rev-vdW-DF2 predicts that the transition state for H penetration into the Mo(110) surface (1.8 H atoms/nm², between its most stable site on the surface and that up to 2.15 Å deep) has a maximum host-atom displacement of 0.25 Å and a lattice distortion energy of the host of 0.37 eV. rev-vdW-DF2 predicts that the transition state for diffusion of C into the Ru(0001) surface (1.7 C atoms/nm², between its most stable site up to 2.15 Å deep and that 2.15 to 4.3 Å deep) has a maximum host-atom displacement of 0.26 Å and a lattice distortion energy of the host of 1.78 eV. rev-vdW-DF2 predicts that the transition state for diffusion of N into the Al-terminated θ-CuAl2(001) surface (1.4 N atoms/nm², between its most stable site on the surface and that up to 2.15 Å deep) has a maximum host-atom displacement of 0.70 Å and a lattice distortion energy of the host of 0.59 eV. rev-vdW-DF2 predicts that F adsorbed on Al/Ni-terminated NiAl(110) (1.4 F atoms/nm², most stable site) (remark: has an imaginary mode, so a lower structure may lie near) has a maximum host-atom displacement of 0.24 Å and a lattice distortion energy of the host of 0.16 eV.